Computed values

## Ge2BiSbTe5 in Cm
GGA-PBEsol results
formation energy: -0.08 eV atom⁻¹

## PbCdS2O6 in Pm
GGA-PBEsol results
formation energy: -1.30 eV atom⁻¹